crystal & space group & system & method & remark & highest phonon wavenumber at q = 0 (without LO–TO splitting) [cm-1] \\
\hline
HfCo3Zn2 & P4/mmm & - & PET-OMat-S (machine-learned potential) & without LO-TO splitting & 233 \\
Ta$_2$O$_5$ (ditantalum pentoxide) & Cmmm, #65 & at p = 1.5 GPa & PBEsol & without LO-TO splitting & 866 \\
Ag3Co4Si4 & I-43m & - & MACE-MPA-0 (machine-learned potential) & without LO-TO splitting & 428 \\
intermetallic MgNiPd$_2$ & P4/mmm, #123 & - & PBEsol & without LO-TO splitting & 311 \\
intermetallic NiAgCu$_3$ & Imm2, #44 & +3% equibiaxial strain in (001), other strain components zero & r2SCAN & without LO-TO splitting & 225 \\
intermetallic RuPdZn$_2$ & Fm$\bar{3}$m, #225 & - & MACE-MPA-0 (machine-learned potential) & without LO-TO splitting & 181 \\
Hf$_2$SiO & P6$_3$/mmc, #194 & +1.5% equibiaxial strain in (0001), other strain components zero & r2SCAN & without LO-TO splitting & 431 \\
Mg4CuGa & I422 & +3% biaxial strain in the (100) plane & r2SCAN & without LO-TO splitting & 275 \\